triclinic Pb16FeZr15O48 in P1 by r²SCAN → volume 14 Å³/atom